First-principles data

Crystal, Symmetry, Functional, Formation energy from the elements [eV per atom], experiment
monoclinic Hg2CaO2, "C2/m, No. 12", DFT-r2SCAN, -1.5, -
orthorhombic In2AuPdRh, "Cmmm, No. 65", DFT-r2SCAN, -0.4, -
tetragonal manganous oxide, "I-4m2, No. 119", r²SCAN+U, -2.0, "MnO (cubic, Fm-3m): formation enthalpy -385.1 kJ/mol (298 K)"
triclinic Al35SbB12N48, "P1, No. 1", DFT-r2SCAN, -1.3, -
cubic Cu3WLi3P4, "P-43m, No. 215", r²SCAN+rVV10, -0.5, -
tetragonal BeOsSi, "I4mm, No. 107", DFT-r2SCAN, -0.5, -
orthorhombic Ni2MoTa3, "Fmm2, No. 42", DFT-r2SCAN, -0.2, -
orthorhombic NbTaHf2C4, "Imma, No. 74", DFT-r2SCAN, -0.9, -
tetragonal AlGaRu2Ge, "I4mm, No. 107", r²SCAN-L, -0.4, -
Mn2Os3Si, I4/mmm, DFT-r2SCAN, -0.2, -
monoclinic YC7, "C2/m, No. 12", r²SCAN+D4, -0.1, -
rhombohedral Sn2Ir2LiGe2, "R-3m, No. 166", DFT-r2SCAN, -0.3, -
triclinic Al10Mg3Gd12Si6O48, "P1, No. 1", DFT-r2SCAN, -3.4, -
trigonal Zr3Ge2C2, "P-3m1, No. 164", DFT-r2SCAN, -0.7, -
Rb2WO(O2)F4, Cmc21, r²SCAN+rVV10, -2.6, -
NaSr2YRu4Si4, P4/mmm, DFT-r2SCAN, -0.7, -